Calculated properties

- MnPdAu4 (C2/m): r²SCAN states at Fermi level with spin-orbit coupling 0.33 per eV per atom
- Cr2PtN (Pmmn): r²SCAN states at Fermi level with spin-orbit coupling 0.38 per eV per atom, cohesive energy with spin-orbit coupling 4.72 eV/atom
- Ni2RuIr2 (Immm): r²SCAN states at Fermi level with spin-orbit coupling 1.21 per eV per atom, cohesive energy with spin-orbit coupling 5.58 eV/atom
- Ba3Au3In8 (Immm): r²SCAN states at Fermi level with spin-orbit coupling 0.43 per eV per atom
- Ta3Cu (Cmmm): r²SCAN states at Fermi level with spin-orbit coupling 0.86 per eV per atom, cohesive energy with spin-orbit coupling 6.54 eV/atom
- Zr4PtGa3 (Pmm2): r²SCAN states at Fermi level with spin-orbit coupling 0.58 per eV per atom
- In2SnTe4 (P-42m): r2SCAN+rVV10 states at Fermi level with spin-orbit coupling 0.04 per eV per atom
- Ba2SnGeN (P21/m): r2SCAN+rVV10 states at Fermi level with spin-orbit coupling 0.30 per eV per atom